YLaSbN$_2$ (I4mm, #107) / SCAN (remark: doubtful: it includes the strain energy of another functional's geometry) / formation energy from the elements -1.0 eV per atom
ordered HgS$_{0.8}$Te$_{0.2}$ (R3m, #160) / r2SCAN+D3(BJ)-ATM / formation energy from the elements -0.2 eV per atom
Mg2TiO4 (P-3m1), +3% shear strain between [1-100] and [0001] / PBEsol / strain energy 1.275 meV atom⁻¹ / shear stress σ$_s$ 1.222 GPa
NbTi$_2$Te$_2$ (I4/mmm, #139), at the lattice parameters of Hf$_2$NbTe$_2$ / HSE06+D3(BJ) / N(E) within ~0.2 eV of E$_F$ 0.534 states/eV per atom